First-principles data

[r2SCAN+U] RaMnOsO₆ (C2): absolute local spin moment on Mn including SOC = 2.53 Bohr magnetons, absolute local spin moment on Os including SOC = 0.76 Bohr magnetons
[r2SCAN+rVV10] Ba₂CdUS₅ (Cmc2₁): absolute local spin moment on U including SOC = 1.75 Bohr magnetons, total spin mag. moment incl. SO coupling = 1.87 μB per formula unit
[r2SCAN] CuCm₄O₇ (C2/m): absolute local spin moment on Cu including SOC = 0.45 Bohr magnetons
[r2SCAN] RbYbO₂ (R-3m): absolute local spin moment on Yb including SOC = 0.84 Bohr magnetons, total spin mag. moment incl. SO coupling = 0.92 μB per formula unit
[r2SCAN] CrMnIr4Ga2 (P4/mmm): absolute local spin moment on Cr including SOC = 2.52 Bohr magnetons, absolute local spin moment on Mn including SOC = 3.81 Bohr magnetons, absolute local spin moment on Ir including SOC = 0.22 Bohr magnetons, total spin mag. moment incl. SO coupling = 5.99 μB per formula unit
[r2SCAN+U] Na6NpO6 (R-3): absolute local spin moment on Np including SOC = 1.01 Bohr magnetons, total spin mag. moment incl. SO coupling = 0.95 μB per formula unit
[r2SCAN] CsNpV₂O₈ (C2/m): absolute local spin moment on Np including SOC = 1.64 Bohr magnetons, total spin mag. moment incl. SO coupling = 1.87 μB per formula unit
[r2SCAN+U] FeSbO2F2 (C2/c): absolute local spin moment on Fe including SOC = 4.03 Bohr magnetons
[r2SCAN] EuMgPb (Pnma): absolute local spin moment on Eu including SOC = 6.89 Bohr magnetons, total spin mag. moment incl. SO coupling = 7.03 μB per formula unit
[r2SCAN] Sc₃MnAl₃Sn₂ (P-62m): absolute local spin moment on Mn including SOC = 3.05 Bohr magnetons
[r2SCAN] Ni2PtAu (P4/mmm): absolute local spin moment on Ni including SOC = 0.82 Bohr magnetons, absolute local spin moment on Pt including SOC = 0.38 Bohr magnetons, total spin mag. moment incl. SO coupling = 1.89 μB per formula unit
[r2SCAN] Rb₃PuNb₂O₈ (P-3m1): absolute local spin moment on Pu including SOC = 4.23 Bohr magnetons, total spin mag. moment incl. SO coupling = 4.86 μB per formula unit
[r2SCAN] ZrMnSb₂ (C2/m): absolute local spin moment on Zr including SOC = 0.19 Bohr magnetons, absolute local spin moment on Mn including SOC = 3.84 Bohr magnetons
[r2SCAN] Bi₂(O₂)F₆ (P2₁/c): absolute local spin moment on O including SOC = 0.56 Bohr magnetons
[r2SCAN] Li₂ScNpS₄ (P2/m): absolute local spin moment on Np including SOC = 3.39 Bohr magnetons, total spin mag. moment incl. SO coupling = 3.87 μB per formula unit
[r2SCAN+rVV10] RbLaPuCl6 (P-31c): absolute local spin moment on Pu including SOC = 5.16 Bohr magnetons, total spin mag. moment incl. SO coupling = 5.85 μB per formula unit
[r2SCAN] Mn₅Pd₆Au (Immm): absolute local spin moment on Mn including SOC = 4.14 Bohr magnetons
[r2SCAN+U] NiP₂TeO₈ (P2₁/m): absolute local spin moment on Ni including SOC = 1.71 Bohr magnetons
[r2SCAN] Sc2CoIr (P4/mmm): absolute local spin moment on Sc including SOC = 0.22 Bohr magnetons, absolute local spin moment on Co including SOC = 1.24 Bohr magnetons, total spin mag. moment incl. SO coupling = 0.26 μB per formula unit
[r2SCAN] Cs₂Sr₂IrO₆ (C2/m): absolute local spin moment on Ir including SOC = 1.14 Bohr magnetons, absolute local spin moment on O including SOC = 0.17 Bohr magnetons
[r2SCAN] Ta5Mn4Co (P4/mmm): absolute local spin moment on Co including SOC = 1.62 Bohr magnetons
[r2SCAN] MnCoIrGa (F-43m): absolute local spin moment on Mn including SOC = 3.56 Bohr magnetons, absolute local spin moment on Co including SOC = 1.51 Bohr magnetons
[r2SCAN] Ni₆RhPt (P4/mmm): absolute local spin moment on Ni including SOC = 0.95 Bohr magnetons, absolute local spin moment on Rh including SOC = 0.88 Bohr magnetons, absolute local spin moment on Pt including SOC = 0.34 Bohr magnetons, total spin mag. moment incl. SO coupling = 6.47 μB per formula unit
[r2SCAN+U] Mg₂CoTa₂O₈ (C2/c): absolute local spin moment on Co including SOC = 2.62 Bohr magnetons, total spin mag. moment incl. SO coupling = 3.00 μB per formula unit